Simulation summary

Calculations on lithium gold iodide (Li₃Au₂I₅) (C222₁) (gap: HSE06, wavelength: 589, thickness: 500) with r2SCAN+rVV10 with independent particles and HSE06's gap, at 589 nm yield a refractive index at 589 nm (for photon energies below the direct gap) of 2.13 and a refractive-index anisotropy Δn at 589 nm (when below the direct energy gap) of 0.087.
Calculations on cesium lutetium fluoride (CsLuF₄) (Cmcm) (gap: HSE06, wavelength: 589, thickness: 500) with r2SCAN with independent particles and HSE06's gap, at 589 nm yield a refractive index at 589 nm (for photon energies below the direct gap) of 1.45 and a refractive-index anisotropy Δn at 589 nm (when below the direct energy gap) of 0.015.
Calculations on LiInHfBr6 (R3) (gap: HSE06, wavelength: 589, thickness: 500) with r2SCAN with independent particles and HSE06's gap, at 589 nm yield a refractive index at 589 nm (for photon energies below the direct gap) of 2.10 and a refractive-index anisotropy Δn at 589 nm (when below the direct energy gap) of 0.128.
With r2SCAN+rVV10 with independent particles and HSE06's gap, at 589 nm, we obtain for magnesium chloride (MgCl₂) (Pnma) (gap: HSE06, wavelength: 589, thickness: 500) a refractive index at 589 nm (for photon energies below the direct gap) of 1.74 and a refractive-index anisotropy Δn at 589 nm (when below the direct energy gap) of 0.019.